Computed values

| Crystal | Symmetry | Case | Method | Result |
|---|---|---|---|---|
| Cl₆MoNaRb₂ | Fm3̄m, no. 225 | - | r²SCAN+U+rVV10 shifted to the HSE06 gap | refractive index at long wavelengths 1.76; electronic permittivity 3.11; refractive index at 589 nm 1.80; Abbe number 30; onset of direct absorption at 1 per μm 4.55 eV; calculated onset above band gap 1.00 eV |
| AgEu₂Si₃ | Fddd, no. 70 | - | r2SCAN | resistivity times mean free path along worst axis 98.6 ×10⁻¹⁶ Ω m²; spin polarisation of current 82 % |
| Ti₄Zr₃ | P6₃/m, no. 176 | - | r2SCAN | nearest neighbours (Ti–Ti) 2.89 Å; nearest neighbours (Zr–Ti) 2.98 Å |
| AgFe₄Pt₅ | P4/mmm, no. 123 | - | r2SCAN | volume 14.4 Å³ per atom |
| BrCs₄FO | P2₁/m, no. 11 | - | r²SCAN+rVV10 shifted to the HSE06 gap | refractive index at 589 nm (at 32° from c) 1.75; refractive index at 589 nm (along b) 1.77; refractive index at 589 nm (at 40° from a) 1.82 |
| K2PaNpS4 | P2/m | 237Np Mössbauer spectrum | r²SCAN+rVV10 | isomer shift against NpAl2 (Np) 23 mm/s |
| AgFeSc₃ | P2₁/m, no. 11 | - | r2SCAN | states at the Fermi level per eV per atom of its element (Sc 3d) 0.74; states at the Fermi level per eV per atom of its element (Fe 3d) 0.42; states at the Fermi level per eV per atom of its element (Ag 4d) 0.039 |
| AuCu₂Pd₅ | I4/mmm, no. 139 | - | r2SCAN | colour CIELAB (L*) 85; colour CIELAB (a*) 0.00; colour CIELAB (b*) 4; colour CIELAB (C*) 4 |
| Cu₃RhZr₄ | R3̄m, no. 166 | - | r2SCAN | states at the Fermi level 0.84 per eV per atom |
| AlB₄Zr₃ | Pmmm, no. 47 | - | r2SCAN | mean Bader charge (Zr) 1.46 e; mean Bader charge (Al) 0.01 e; mean Bader charge (B) -1.10 e |
| C3H7N2NaO5 | P212121 | - | r²SCAN+rVV10 | electron mass (along b) 3.8 m_e; electron mass (along a) 4.0 m_e |
| Br₄I₃SeV₃ | P1, no. 1 | - | r²SCAN+U+rVV10 | electron mass (at 19° from c) 3.2 m_e; electron mass (at 19° from the normal to the ac plane) 4.1 m_e; electron mass (at 3° from a) 28 m_e |
| AtAu₄Cs₇ | Cm, no. 8 | - | r2SCAN | volume 54.3 Å³ per atom |
| Ca3Pd4In4 | Immm | - | r2SCAN | formation energy -0.71 eV per atom |
| Ni₆PSb₂ | P6̄2m, no. 189 | - | r2SCAN | nearest neighbours (Ni–P) 2.25 Å; nearest neighbours (Ni–Sb) 2.50 Å |
| CdK₂N₁₂ | C2/m, no. 12 | - | r²SCAN shifted to the HSE06 gap | refractive index at 589 nm (at 32° from c) 1.48; refractive index at 589 nm (along b) 1.50; refractive index at 589 nm (at 35° from a) 2.42 |
| Be₂Eu₂GeO₇ | P4̄2₁m, no. 113 | - | r2SCAN | largest spin moment within a sphere 5.96 μB; mean spin splitting in the top 1 eV of filled states 0.010 eV; mean spin splitting in the bottom 1 eV of empty states 0.004 eV; best other order less best altermagnet -0.3 meV per magnetic atom |
| Nb₂Pd₆Ru | C2/m, no. 12 | - | r2SCAN | volume 15.2 Å³ per atom |
| PtSnTe | Pca21 | - | r2SCAN | field gradient Vzz (Sn) 19.5 ×10²¹ V/m²; field gradient's asymmetry (Sn) 0.14; field gradient Vzz (Te) -10.9 ×10²¹ V/m²; field gradient's asymmetry (Te) 0.11 |
| Rb3CdFe2F9 | C2 | - | r²SCAN+U | calculated band gap 2.48 eV |
| PbVO3 | P4mm | - | HSE06 | calculated least direct gap 3.33 eV; calculated band gap with spin-orbit coupling 3.12 eV |
| SSeSn | Pmn2₁, no. 31 | - | r²SCAN+rVV10 | mean Bader charge (Sn) 1.53 e; mean Bader charge (Se) -0.67 e; mean Bader charge (S) -0.86 e |
| Fe₃La₂Sn₅ | C2/m, no. 12 | - | r2SCAN | formation energy -0.26 eV per atom |
| B₁₂BaMg | Fm3̄m, no. 225 | - | r2SCAN | formation energy -0.25 eV per atom |